First-principles data

We ran r2SCAN+U on Na2CaCoF6 (space group P21/c) and found that its local magnetic moment on Co is 2.64 μB.
When Tl3Mg2CoF9 (space group P-3m1) is calculated with r2SCAN+U, the net magnetic moment μ is 0.00 μ_B/atom.